{"formula": "ordered Mg₀.₅Zn₀.₅SnO₃", "sg": "#146", "case": "+1.5% biaxial strain in the (0001) plane", "xc": "MACE-MPA-0 (machine-learned potential)", "E(ε) − E(0) [meV/atom]": 5.326, "mean in-plane stress σ∥ (positive = tensile) [GPa]": 4.754}
{"formula": "L12 Ni3Fe", "sg": "Pm-3m", "case": "-1% biaxial strain in the (001) plane", "xc": "MACE-MPA-0 (machine-learned potential)", "E(ε) − E(0) [meV/atom]": 2.160, "mean in-plane stress σ∥ (positive = tensile) [GPa]": -3.182}
{"formula": "Sr₂HfSnO₆", "sg": "#12", "case": "+1% biaxial strain in the (001) plane", "xc": "AM05", "E(ε) − E(0) [meV/atom]": 2.173, "mean in-plane stress σ∥ (positive = tensile) [GPa]": 2.800}
{"formula": "Ru5Pt3", "sg": "Pmm2", "case": "+2% uniaxial strain along [100]", "xc": "PET-OMAD-S (machine-learned potential)", "E(ε) − E(0) [meV/atom]": 6.115, "stress along the uniaxial loading direction (positive for tension) [GPa]": 6.732}
{"formula": "BaB6", "sg": "Pm-3m", "case": "+3% biaxial strain in the (111) plane", "xc": "DFT-PBEsol", "E(ε) − E(0) [meV/atom]": 19.25, "mean in-plane stress σ∥ (positive = tensile) [GPa]": 9.089}
{"formula": "ordered SnS₀.₅Te₀.₅", "sg": "#6", "case": "+0.75% biaxial strain in the (010) plane", "xc": "DFT-PBE", "E(ε) − E(0) [meV/atom]": 0.525, "mean in-plane stress σ∥ (positive = tensile) [GPa]": 0.344}
{"formula": "LiNbO3-type MgSiO₃", "case": "+3% uniaxial strain along [0001]", "xc": "rigid-ion Morse (force field)", "E(ε) − E(0) [meV/atom]": 6.625, "stress along the uniaxial loading direction (positive for tension) [GPa]": 7.520}
{"formula": "YSc₄N₅", "sg": "#166", "case": "-4.5% biaxial strain in the (0001) plane, other dimensions held", "xc": "DFT-PBEsol", "E(ε) − E(0) [meV/atom]": 83.87, "mean in-plane stress σ∥ (positive = tensile) [GPa]": -27.48}
{"formula": "Li6SiMoO8", "sg": "Pm", "case": "+3% biaxial strain in the (001) plane, other dimensions held", "xc": "DFT-PBE", "E(ε) − E(0) [meV/atom]": 7.302, "mean in-plane stress σ∥ (positive = tensile) [GPa]": 3.801}
{"formula": "FeNiCdZn", "sg": "#25", "case": "-1.2% biaxial strain in the (001) plane", "xc": "MACE-MPA-0 (machine-learned potential)", "E(ε) − E(0) [meV/atom]": 1.975, "mean in-plane stress σ∥ (positive = tensile) [GPa]": -1.830}
{"formula": "AgAlB₄C₄", "sg": "#10", "case": "+0.5% uniaxial strain along [001]", "xc": "DFT-PBE", "E(ε) − E(0) [meV/atom]": -0.006, "stress along the uniaxial loading direction (positive for tension) [GPa]": 0.494}
{"formula": "ScSbSeTe₂", "sg": "#160", "case": "-3% biaxial strain in the (0001) plane", "xc": "DFT (LDA)", "E(ε) − E(0) [meV/atom]": 15.31, "mean in-plane stress σ∥ (positive = tensile) [GPa]": -3.071}
{"formula": "Si₆Ge₅Sn", "sg": "#156", "case": "+2% uniaxial strain along [0001], other dimensions held", "xc": "PET-OMat-S (machine-learned potential)", "E(ε) − E(0) [meV/atom]": 4.026, "stress along the uniaxial loading direction (positive for tension) [GPa]": 2.766}
{"formula": "NaLiC2", "sg": "C2/c", "case": "-0.75% biaxial strain in the (001) plane", "xc": "MACE-MPA-0 (machine-learned potential)", "E(ε) − E(0) [meV/atom]": 0.455, "mean in-plane stress σ∥ (positive = tensile) [GPa]": -0.679}
{"formula": "CrNiAs", "sg": "#189", "case": "+6.75% shear strain between [11-20] and [1-100]", "xc": "CHGNet 0.3.0 (machine-learned potential)", "E(ε) − E(0) [meV/atom]": 4.211, "shear stress σs [GPa]": 1.584}
{"formula": "MnSe", "sg": "#36", "case": "+1% uniaxial strain along [010]", "xc": "MACE-MPA-0+D3(BJ) (machine-learned potential)", "remark": "doubtful", "E(ε) − E(0) [meV/atom]": 0.257, "stress along the uniaxial loading direction (positive for tension) [GPa]": 0.325}